r2SCAN+rVV10 predicts that CH2ClHgN5 (No. 14) has a me* of 0.65 m₀. r2SCAN+rVV10 predicts that BiInS2 (No. 160) has a me* of 0.37 m₀. r²SCAN predicts that Cs2Rb2V2O7 (C2/m) has a me* of 5.00 m₀. r2SCAN+rVV10 gives K6P4W (No. 186) a me* of 2.60 m₀. r2SCAN+rVV10 predicts that C7H13N3O3 (No. 2) has a me* of 4.10 m₀. r2SCAN+U gives CaMnO12P3Ti (No. 9) a me* of 1.30 m₀. r2SCAN+U gives CoF8Na3Tl3 (No. 166) a me* of 0.40 m₀. r²SCAN gives NaCr2AmO8 (I-4m2) a me* of 19.00 m₀. r2SCAN+rVV10 predicts that Br6CaRb2Sr (No. 14) has a me* of 0.36 m₀. r²SCAN predicts that K2NpO6Ti (No. 225) has a me* of 1.90 m₀. r2SCAN+rVV10 predicts that C7H7Cl2N (No. 14) has a me* of 3.80 m₀. r²SCAN gives Ag2BaCaP2 (No. 164) a me* of 0.68 m₀. r2SCAN+rVV10 predicts that BiInSr (No. 156) has a me* of 0.26 m₀. r²SCAN predicts that Ag5O4PSe (No. 129) has a me* of 0.31 m₀. r2SCAN+rVV10 gives C7H11Cl3O (No. 2) a me* of 6.80 m₀. r2SCAN+rVV10 predicts that IPZn2 (No. 122) has a me* of 0.19 m₀. r²SCAN predicts that Fr2(NO2)(NO3) (Ima2) has a me* of 5.90 m₀. r²SCAN gives Cu2ZnF8 (P21/c) a me* of 1.80 m₀. r2SCAN+rVV10 predicts that Br2Cl2Zr (No. 13) has a me* of 4.90 m₀. r2SCAN+U+rVV10 predicts that Fe2PdCl8 (C2/m) has a me* of 29.00 m₀. r2SCAN+rVV10 predicts that CsRbZn2As2 (P-3m1) has a me* of 0.13 m₀. r²SCAN gives Er3O2F5 (Pnma) a me* of 0.56 m₀. r2SCAN+rVV10 predicts that BiCaHgNa (No. 216) has a me* of 0.17 m₀. r2SCAN+U gives F4MnSn (No. 15) a me* of 0.53 m₀. r2SCAN+rVV10 gives Ga2I8Mg (No. 12) a me* of 0.59 m₀. r2SCAN+rVV10 predicts that K2TaTe4Tl (No. 82) has a me* of 1.10 m₀. r2SCAN+rVV10 predicts that ClCsO2Rb (No. 8) has a me* of 8.50 m₀. r2SCAN+U predicts that Sr2FeTaO6 (P21/c) has a me* of 3.50 m₀. r²SCAN gives K2FeS2F (P-3m1) a me* of 4.30 m₀. r2SCAN+U+rVV10 gives Cl6MnPa (No. 162) a me* of 7.10 m₀. r2SCAN+rVV10 gives BCl4Fr (No. 31) a me* of 0.46 m₀. r2SCAN+rVV10 predicts that Cd2STe (No. 156) has a me* of 0.13 m₀.